| Compound | Space group | Case | Theory | Remark | Result |
|---|---|---|---|---|---|
| CoSb2O6 | P-31m | (10-11) surface, 9.4 Å film | DFT-r2SCAN | not the ground state | mean distance to the nearest neighbour 1.969 Å; distance between the film's outermost nuclei 8.765 Å; shortest distance between two atoms 1.903 Å |
| MnCo | P-3m1 | (10-10) surface, 6.3 Å film | DFT-PBEsol | doubtful | mean distance to the nearest neighbour 2.371 Å; distance between the film's outermost nuclei 4.884 Å; shortest distance between two atoms 2.331 Å |
| MgBiS₂Br | - | (100)-oriented film, ca. 13 Å thick, in the ordered crystal's own setting, outermost Bi sites occupied by Sb | DFT-PBEsol | - | mean distance to the nearest neighbour 2.527 Å; height between the outermost atoms 10.86 Å; distance from a replaced site to the nearest atom of the rest of the film 2.380 Å |
| K2PbSnAs2 | P3m1 | (11-20) surface, 6.3 Å film | DFT-HSE06 | - | mean distance to the nearest neighbour 2.851 Å; distance between the film's outermost nuclei 5.339 Å; shortest distance between two atoms 2.555 Å |
| monoclinic HfO₂ | - | (1 0 0) surface, 15.1 Å thick layer | DFT-HSE06 | - | mean distance to the nearest neighbour 2.046 Å; distance between the film's outermost nuclei 14.32 Å; shortest distance between two atoms 1.949 Å |
| Lu₂Zr₂O₇ | C2/m | (0 1 0) surface, 9.2 Å thick layer | DFT-HSE06 | - | mean distance to the nearest neighbour 2.002 Å; distance between the film's outermost nuclei 8.188 Å; shortest distance between two atoms 1.922 Å |
| Ti₅TaCo₆ | Cmmm | (0 1 0) surface, 6.3 Å thick layer | DFT-r2SCAN | doubtful | mean distance to the nearest neighbour 2.521 Å; distance between the film's outermost nuclei 4.406 Å; shortest distance between two atoms 2.431 Å |
| TiO2 | Pnma | (001) surface, 4.5 Å film | DFT-r2SCAN | - | mean distance to the nearest neighbour 1.855 Å; distance between the film's outermost nuclei 3.242 Å; shortest distance between two atoms 1.804 Å |
| NdTeCl | - | (001)-oriented film, about 8 Å thick, with selenium in place of the outermost tellurium | DFT-PBEsol | - | mean distance to the nearest neighbour 3.013 Å; height between the outermost atoms 5.462 Å; distance from a replaced site to the nearest atom of the rest of the film 3.227 Å |
| Rh₅Zn | - | (101)-oriented film, slab thickness ca. 10 Å, Miller indices {331} in the underlying cubic lattice, Co substitution at the outermost Rh positions | DFT-PBEsol | - | mean distance to the nearest neighbour 2.524 Å; height between the outermost atoms 9.063 Å; distance from a replaced site to the nearest atom of the rest of the film 2.416 Å |
| MoRhCo2 | P3m1 | (11-20) surface, 4.0 Å film | DFT-r2SCAN | - | mean distance to the nearest neighbour 2.417 Å; distance between the film's outermost nuclei 2.647 Å; shortest distance between two atoms 2.278 Å |
| Zr2TiZn3 | - | (101) film, about 12 Å thick ({310} on the underlying cubic axes), with Cu for the outermost Zn | DFT-PBEsol | - | mean distance to the nearest neighbour 2.737 Å; height between the outermost atoms 11.16 Å; distance from a replaced site to the nearest atom of the rest of the film 2.664 Å |
| Pt2Ag5 | - | (100) film, about 9 Å thick ({310} on the underlying cubic axes), with Li for the outermost Ag | DFT-PBEsol | - | mean distance to the nearest neighbour 2.706 Å; height between the outermost atoms 7.845 Å; distance from a replaced site to the nearest atom of the rest of the film 2.631 Å |
| SnSi₆C | Cm | (0 1 0) surface, 9.1 Å thick layer | DFT-r2SCAN | - | mean distance to the nearest neighbour 2.125 Å; distance between the film's outermost nuclei 8.230 Å; shortest distance between two atoms 1.785 Å |
| K₂CdGeO₄ | I-4 | (1 0 0) surface, 14.7 Å thick layer | DFT-r2SCAN | - | mean distance to the nearest neighbour 2.032 Å; distance between the film's outermost nuclei 13.44 Å; shortest distance between two atoms 1.707 Å |
| TiAl₂ | Pmmn | (0 1 0) surface, 9.4 Å thick layer | DFT-r2SCAN | - | mean distance to the nearest neighbour 2.760 Å; distance between the film's outermost nuclei 7.612 Å; shortest distance between two atoms 2.750 Å |
| FrCuAs | C2/m | (0 1 0) surface, 8.3 Å thick layer | DFT-r2SCAN | - | mean distance to the nearest neighbour 2.701 Å; distance between the film's outermost nuclei 6.660 Å; shortest distance between two atoms 2.217 Å |
| InSnI3 | C2/m | (110) surface, 17.2 Å film | DFT-HSE06 | - | mean distance to the nearest neighbour 3.045 Å; distance between the film's outermost nuclei 16.45 Å; shortest distance between two atoms 2.891 Å |
| Zr2NiCu | P21/m | (001) surface, 11.9 Å film | DFT-r2SCAN | - | mean distance to the nearest neighbour 2.569 Å; distance between the film's outermost nuclei 10.64 Å; shortest distance between two atoms 2.466 Å |
| BaSe₂S | P-42₁m | (1 0 0) surface, 3.5 Å thick layer | DFT-HSE06 | - | mean distance to the nearest neighbour 2.483 Å; distance between the film's outermost nuclei 2.339 Å; shortest distance between two atoms 2.233 Å |
| BiF2Cl | Cmcm | (001) surface, 14.3 Å film | DFT-HSE06 | - | mean distance to the nearest neighbour 2.437 Å; distance between the film's outermost nuclei 13.36 Å; shortest distance between two atoms 2.298 Å |
| AuCu₃In | Imma | (0 0 1) surface, 19.1 Å thick layer | DFT-r2SCAN | - | mean distance to the nearest neighbour 2.548 Å; distance between the film's outermost nuclei 17.48 Å; shortest distance between two atoms 2.430 Å |
| CdHg₃Te₄ | R3m | (11-20) surface, 4.6 Å thick layer | DFT-r2SCAN | - | mean distance to the nearest neighbour 2.760 Å; distance between the film's outermost nuclei 2.830 Å; shortest distance between two atoms 2.759 Å |
| Mn₃Co | I4/mmm | (1 0 0) surface, 6.9 Å thick layer | DFT-PBEsol | doubtful | mean distance to the nearest neighbour 2.341 Å; distance between the film's outermost nuclei 6.272 Å; shortest distance between two atoms 2.294 Å |